With HSE03, we obtain for the (11-20) surface of rhombohedral AlIn4P3As2 (R3m, rhombohedral) (4.2 Å film) an EA of 3.47 eV. Calculations on the (001) surface of monoclinic HfO2 (10.6 Å film) with HSE06@PBE yield an EA of 2.35 eV. When HfO2 (phase not stated) is measured, the electron affinity is 2.7 eV. With r2SCAN+D3(BJ), we obtain for a sheet of CdCl2 (R-3m) (5 layers) an EA of 4.03 eV. Calculations on the (010) surface of β-RuP4 (P-1, triclinic) (13.2 Å film) with PBE0@PBE yield an EA of 4.55 eV. Calculations on the (10-10) surface of wurtzite InSb (4.0 Å film) with DFT-PBE yield an EA of 3.73 eV. In the lab, InSb (F-43m) shows an electron affinity of 4.69 eV. With vdW-DF2, we obtain for the (001) surface of rock-salt CdS (5.4 Å film) an EA of 5.01 eV. Measurements on CdS (P63mc) find an electron affinity of 4.5 eV (approximate value). With HSE06@PBE, we obtain for a freestanding sheet of rhombohedral PbBrI (R3m, rhombohedral) (3 layers) (remark: doubtful) an EA of 3.60 eV. Calculations on the (100) surface of tetragonal B2AlN3 (I-4m2, tetragonal) (8.2 Å film) with PBE0@PBE yield an EA of 3.21 eV. With DFT (LDA), we obtain for the (010) surface of orthorhombic SnHfO4 (Cmmm, orthorhombic) (10.2 Å film) an EA of 6.03 eV. Calculations on the (100) surface of monoclinic Al2Ga2P3Cl3 (C2, monoclinic) (10.2 Å film) with DFT-PBEsol yield an EA of 4.21 eV. Calculations on the (11-20) surface of trigonal Cd2SSe (P3m1, trigonal) (8.4 Å film) with PBE0@PBE yield an EA of 3.67 eV. Calculations on the (001) surface of monoclinic NbLiO3 (C2/c, monoclinic) (14.7 Å film) with r2SCAN+D3(BJ)-ATM yield an EA of 3.28 eV. Experimentally, NbLiO3 (R3c) has an electron affinity of 1.5 eV.